{"compound": "reaction PdCl⁺(g) → Pd⁺(g) + Cl(g)", "method": "ωB97M-V//ωB97X-D3(BJ)", "remark": "not checked against measurements; includes a large, rough spin-orbit shift", "ΔE_diss(0 K) [eV]": 1.29}